First-principles data

Crystal; Space group; Functional; Remark; net magnetic moment μ [μB per atom]
Ba2CrO4F2; C2; r2SCAN+rVV10; -; 0.00
LuRh6Ge4; P-6m2; r2SCAN meta-GGA; -; 0.00
CsI₃Tl; Cm; r2SCAN meta-GGA; -; 0.00
BiO2; Fm-3m; r2SCAN meta-GGA; -; 0.00
Br₁₀PtSc₆; P1̄; r2SCAN+rVV10; -; 0.00
CeRuSi₃; I4mm; r2SCAN meta-GGA; the magnetic order is undecided; 0.14
CMgN₂; I4̄m2; r2SCAN meta-GGA; -; 0.00
HfN₂Sn; R3m; r2SCAN meta-GGA; -; 0.00
half-Heusler NiSbY; -; r2SCAN meta-GGA; -; 0.00
Ba₃Nb₂O₉Sr; P6₃/mmc; r2SCAN+rVV10; -; 0.00
α-F₃Ga; -; HSE06+D3; -; 0.00
Nd₂SbTe₃; P4₂/nmc; r2SCAN+rVV10; 4f moments left out; 0.00